Calculated properties

transition state for conversion of GeCl(OH)3 and H2O into Ge(OH)4 and HCl by homogeneous vapor-phase protonolysis, singlet pathway
functional: ωB97X-D3(BJ)
breaking Ge–Cl bond length: 2.75 Å
Ge-Cl Mayer bond order (breaking bond): 0.43
breaking H–O bond length: 1.03 Å
H-O Mayer bond order (breaking bond): 0.77
d(Ge–O) of the forming bond: 1.95 Å
Mayer bond order of the forming Ge-O bond: 0.62